Sc3Au4Zn2Ga2 (space group P-3m1) / r2SCAN / reflectance (450 nm): 51 % / reflectance (550 nm): 57 % / reflectance (633 nm): 55 % / reflectance (650 nm): 55 %
TaNbAu2 (space group Cmm2) / r2SCAN / reflectance (450 nm): 55 % / reflectance (550 nm): 58 % / reflectance (633 nm): 57 % / reflectance (650 nm): 58 %
Ti5As3N (space group No. 193) / r2SCAN / reflectance (450 nm): 50 % / reflectance (550 nm): 48 % / reflectance (633 nm): 53 % / reflectance (650 nm): 55 %
YAgGa3 (space group No. 107) / r2SCAN / reflectance (450 nm): 61 % / reflectance (550 nm): 62 % / reflectance (633 nm): 64 % / reflectance (650 nm): 63 %